CsTi$_4$Sb$_{12}$ in Im$\bar{3}$, double counting: fixed, kelvin: 600 / PBEsol+DMFT at 600 K with a fixed double counting, paramagnetic / gap in the paramagnetic DMFT spectral function 0.0 eV / DMFT quasiparticle mass enhancement m*/m$_b$ 1.8 / DMFT electronic specific heat coefficient per formula unit 103.9 mJ/(mol K²) / largest long-time local moment (z component, paramagnetic DMFT) 0.8 Bohr magnetons / largest unscreened (instantaneous) local moment along one axis within DMFT 1.68 Bohr magnetons
Ca$_2$ZnF$_6$ in Ccce / r²SCAN / heat of formation -3.68 eV per atom
Ag$_2$MnV$_2$O$_8$ in P1 / r2SCAN+U / crystal density 4.83 g/cm³ / formation energy ΔE$_{cp}$ relative to the most competing phases 27 meV per atom
FeRh$_3$ in P6$_3$/mmc / r²SCAN / net magnetization 0.00 μB/atom
Mg$_2$CrPSe in P4/nmm / r2SCAN+rVV10 / crystal density 3.94 g/cm³ / formation energy ΔE$_{cp}$ relative to the most competing phases 57 meV per atom / atomization energy per atom 3.61 eV per atom
HfBr$_4$ in P2/c / HSEsol / heat of formation -1.56 eV per atom; vs experimental value: HfBr4 (Pa-3): formation enthalpy = -767.3 kJ/mol (298.15 K)
Li$_3$ScSb$_2$ in P$\bar{3}$m1 / HSE06 / calculated band gap E$_g$ 0.00 eV
Ta$_2$NiSi$_2$ in Immm, compare: mixture / LDA against the same mixture / LDA energy relative to the mixture of competing phases -21 meV per atom